crystal & symmetry & functional & result \\
\hline
La2TiRh3As4 & P-4m2 & DFT (r2SCAN) & elastic shear modulus 40.6 GPa; modulus of elasticity 110 GPa; Poisson ratio 0.36; density ρ 8.11 g/cc; bulk modulus −V(∂P/∂V) 128 GPa; universal anisotropy index (5G_V/G_R + K_V/K_R − 6) 0.13 \\
Co2Ni8Zn & C2/m & DFT (r2SCAN) & Co 3d PDOS at E_F (states/eV/Co atom) 0.86; Ni 3d PDOS at E_F (states/eV/Ni atom) 0.79; Zn 3d PDOS at E_F (states/eV/Zn atom) 0.015 \\
Ag6ZnIn2 & P42/mnm & DFT (r2SCAN) & Ag 4d PDOS at E_F (states/eV/Ag atom) 0.045; Zn 3d PDOS at E_F (states/eV/Zn atom) 0.006; In 5s PDOS at E_F (states/eV/In atom) 0.094; In 5p PDOS at E_F (states/eV/In atom) 0.52 \\
ZnCoPdO4 & Imma & r²SCAN+U & DOS effective mass m_d* of the conduction band 0.45 m_e; N_C (300 K) 7.6e+18 per cm³; separation between the lowest conduction band and the next one of the same spin 0.08 eV; effective mass of a hole (m*_h) 5.1 m_e; m_dh* 6.6 m_e; VB effective density of states at room temperature 4.2e+20 per cm³ \\
Ti5Mo3 & Pmm2 & DFT (r2SCAN) & stiffness matrix element C11 254 GPa; stiffness matrix element C12 99.1 GPa; stiffness matrix element C13 112 GPa; stiffness matrix element C22 255 GPa; stiffness matrix element C23 108 GPa; stiffness matrix element C33 207 GPa \\
LaCeBeN3 & P21/m & DFT (r2SCAN) & hole effective mass at 5° from the a axis 0.73 m_e; m* of holes at 5° from the normal to (001) 2.1 m_e; b-axis hole effective mass 2.5 m_e \\
CrMn5Co2 & I4/mmm & DFT (r2SCAN) & cell volume per atom 12.8 Å3/atom \\
K2InTiCl6 & P-1 & r²SCAN+U+rVV10 & NN Ti–Cl separation 2.39 Å; NN In–Cl separation 3.02 Å; NN K–Cl separation 3.11 Å \\
CsScGe2Br8 & P-3 & r²SCAN+rVV10 & DOS effective mass m_d* of the conduction band 8.3 m_e; N_C (300 K) 6e+20 per cm³; E_CB2 − E_CB1 0.10 eV; effective mass of a hole (m*_h) 1.7 m_e; m_dh* 5.9 m_e; VB effective density of states at room temperature 3.6e+20 per cm³ \\
TaIr3 & P63/mmc & DFT (r2SCAN) & mean Bader atomic volume of tantalum 11.2 Å^3; mean Bader atomic volume of iridium 16.0 Å^3 \\
ScZnGa5 & P4/mmm & DFT (r2SCAN) & stiffness matrix element C11 99.6 GPa; stiffness matrix element C12 45.2 GPa; stiffness matrix element C13 69.8 GPa; stiffness matrix element C33 97.6 GPa; stiffness matrix element C44 28.5 GPa; stiffness matrix element C66 16.8 GPa \\
La2AuSn & Amm2 & DFT (r2SCAN) & V_zz at the Sn nucleus -8.99 ×10²¹ V/m²; EFG asymmetry (Sn) 0.71 \\
EuPtGe3 & I4mm & DFT (r2SCAN) & plasma energy 3.81 eV; RMS Fermi velocity 5.62 ×10⁵ m/s; ρ_0λ product 20.5 ×10⁻¹⁶ Ω m²; smallest principal plasma frequency 2.76 eV; largest principal value of ω_p 4.24 eV; ρλ along the most favorable axis 17.3 ×10⁻¹⁶ Ω m² \\
PuCoGeH2 & Cmcm & DFT (r2SCAN) & Fermi-level DOS including spin-orbit effects 0.34 per eV per atom \\
Al4SnS7 & Pc & DFT (r2SCAN) & stiffness matrix element C44 19.7 GPa; stiffness matrix element C55 13.0 GPa; stiffness matrix element C66 15.9 GPa; stiffness matrix element C15 -0.1 GPa; stiffness matrix element C25 -1.0 GPa; stiffness matrix element C35 -4.8 GPa \\
La5Ni6 & Cmmm & DFT (r2SCAN) & reflectance at 450 nm 56 %; reflectance at 550 nm 59 %; reflectance at 633 nm 61 %; reflectance at 650 nm 60 % \\
MgPtTe2 & Immm & r²SCAN+rVV10 & average Bader charge of Mg 1.63 e; average Bader charge of Pt -0.94 e; average Bader charge of Te -0.35 e \\
HoPdAl & Pnma & DFT (r2SCAN) & ε′(633 nm) -3.7; ε″(633 nm) 18 \\
RbMnZnH6 & P-6m2 & r²SCAN shifted to the HSE06 gap & calculated excess of the optical onset over the energy gap 0.00 eV; absorption threshold for vertical transitions at α = 10 μm⁻¹ 2.13 eV; absorption coefficient at 589 nm from direct transitions 0.00 per μm; ideal solar cell efficiency for a 0.5 μm thick absorber with direct absorption only 20.2 % \\
C19H16N2 & P-1 & r²SCAN + SOC & valence-band spin-splitting energy 0.00 meV; k-linear spin-splitting coefficient of the valence band 0.00 eV Å; CB spin splitting 0.00 meV; spin-splitting parameter α of the conduction band 0.00 eV Å \\
Ca2Ag3AuAl4 & P-4m2 & DFT (r2SCAN) & average Bader charge of Ca 1.42 e; average Bader charge of Ag -1.78 e; average Bader charge of Au -1.99 e; average Bader charge of Al 1.12 e \\
Sr2Ni4Ga3Ge & P-4m2 & DFT (r2SCAN) & bare conduction-electron plasma energy E_p 4.17 eV; minimum unscreened plasma energy over polarizations 2.79 eV; lowest plasmon excitation energy 12.83 eV; localized surface plasmon resonance quality factor −ε_1/ε_2 at 633 nm 0.74; solar absorptivity of the opaque material 34 %; daylight transmittance of a 10 nm film 36 % \\
ScTi2NiIr2Al3 & Amm2 & DFT (r2SCAN) & color coordinate L* 78; redness (a*) 2; CIELAB b* 2; CIELAB chroma C* 3 \\
Ba2AgAu4Zn3 & P-4m2 & DFT (r2SCAN) & electron occupation of the 5p subshell per barium atom 6.0; centroid of the occupied Ba 5p PDOS (E_F = 0) -13.85 eV; electron occupation of the 4d subshell per silver atom 9.9; centroid of the occupied Ag 4d PDOS (E_F = 0) -4.76 eV; electron occupation of the 5d subshell per gold atom 9.8; centroid of the occupied Au 5d PDOS (E_F = 0) -4.65 eV \\